| compound | space group | functional | result |
|---|---|---|---|
| La2Ag2Au3 intermetallic | Cmcm | r²SCAN | N_5d(E_F) of La in states/(eV·La atom) 0.99; N_4f(E_F) of La in states/(eV·La atom) 0.12; N_4d(E_F) of Ag in states/(eV·Ag atom) 0.032; N_5d(E_F) of Au in states/(eV·Au atom) 0.055 |
| FrGdPo2 | R-3m | r²SCAN+rVV10 | n-type DOS effective mass 0.97 m_e; effective density of states at the conduction band edge at 300 K 2.4e+19 cm⁻³; energy difference from the first conduction band to the next with the same spin 0.14 eV; effective hole mass 0.55 m_e; hole density-of-states effective mass 1.1 m_e; 300 K effective density of valence-band states N_V 2.8e+19 cm⁻³ |
| C4Fe3NaO12 | R32 | r²SCAN+U | N_3d(E_F) of Fe in states/(eV·Fe atom) 2.54; N_2p(E_F) of C in states/(eV·C atom) 0.019; N_2p(E_F) of O in states/(eV·O atom) 0.066 |
| C8H10CoN4O6S2 | P-1 | r²SCAN+rVV10 | elastic stiffness C11 66.4 GPa; elastic stiffness C12 33.4 GPa; elastic stiffness C13 22.0 GPa; elastic stiffness C22 41.8 GPa; elastic stiffness C23 30.2 GPa; elastic stiffness C33 63.3 GPa |
| barium ruthenium antimonide (BaRu2Sb2) | I4/mmm | r²SCAN+rVV10 | formation energy -0.5 eV atom⁻¹ |
| lanthanum nickel niobium nitride (LaNiNb2N4) | Cmcm | r²SCAN | minimum Ni–N interatomic distance 1.92 angstrom; minimum Nb–N interatomic distance 2.05 angstrom; minimum La–N interatomic distance 2.40 angstrom |
| Pd5Bi | C2/m | r²SCAN | L* (CIELAB colour) 83; redness (a*) 0.00; color parameter b* 3; C* (CIELAB color) 3 |
| Ag2BS4Sb | Pmn21 | HSE | theoretical bandgap energy 1.9 eV |
| Sc8RhGa3 | P63mc | r²SCAN | minimum Sc–Rh interatomic distance 2.58 angstrom; minimum Sc–Ga interatomic distance 2.75 angstrom |
| lanthanum europium silicide (La2EuSi2) | P4/mbm | r²SCAN | cell volume per atom 28 Å3/atom |
| CaGeSe2 | Pmc21 | r²SCAN shifted to the HSE06 gap | theoretical absorption onset energy minus bandgap 0.05 eV; direct absorption edge (α = 10 μm⁻¹) 1.56 eV; 589 nm absorption coefficient due to k-conserving transitions 20 per μm; limiting efficiency of a 0.5-micrometre-thick solar cell based on the direct absorption spectrum 29.3 % |
| potassium thallium bromide (KTl3Br4) | Cmmm | r²SCAN+rVV10 | formation energy -1.2 eV atom⁻¹ |
| GeMgO4Zn | P4122 | r²SCAN with spin–orbit coupling | SOC-induced valence-band spin splitting 0.00 meV; SOC-induced conduction-band spin splitting 0.00 meV |
| Sr8Pd2Au intermetallic | C2/m | r²SCAN | DOS at the Fermi level 0.64 per eV per atom |
| BaO13Si3Y4 | P63 | r²SCAN shifted to the HSE06 gap | ordinary refractive index at 589 nm 1.84; real part of the refractive index for E ∥ c at 589 nm 1.82 |
| cesium magnesium cadmium fluoride (Cs3Mg2CdF9) | P-3m1 | r²SCAN shifted to the HSE06 gap | n(0) 1.55; optical permittivity ε_opt 2.40; refractive index at a wavelength of 589 nm 1.56; zero-frequency electronic birefringence Δn(0) 0.000; birefringence at 589 nm 0.000; Abbe number (ν_d) 88 |
| lanthanum rhodium palladium antimonide (La2Rh3PdSb4) | P-4m2 | r²SCAN | σ_abs/V for a small spherical nanoparticle in water at λ = 400–700 nm 18 μm²/μm³; σ_abs/V for a small spherical nanoparticle in water at λ = 700–1350 nm 8.8 μm²/μm³ |
| Fe3O20P6 | C2221 | HSE | largest sphere-integrated Fe moment magnitude 4.13 μ_B; largest sphere-integrated O moment magnitude 0.12 μ_B |
| barium cobalt arsenide (BaCoAs2) | Fmm2 | r²SCAN | mean atoms-in-molecules (AIM) basin volume for Ba 26.8 Å^3; mean atoms-in-molecules (AIM) basin volume for Co 13.4 Å^3; mean atoms-in-molecules (AIM) basin volume for As 26.5 Å^3 |
| BaLaCuTe3 | P21/m | r²SCAN+rVV10 | theoretical bandgap energy 0.7 eV |
| manganese vanadium fluoride (MnVF6) | P-1 | r²SCAN+U | minimum V–F interatomic distance 1.84 angstrom; minimum Mn–F interatomic distance 2.08 angstrom |
| Nb3Cr2Ru | P4/mmm | r²SCAN | logarithmic volume derivative of the magnetic moment 6.17; bulk modulus of elasticity 212 GPa |
| potassium europium magnesium antimonide (K2EuMgSb2) | Pmc21 | r²SCAN+rVV10 | Eu local moment 6.91 μ_B |
| sodium silver chloride (NaAg2Cl4) | Imma | r²SCAN+rVV10 | formation energy -1.0 eV atom⁻¹ |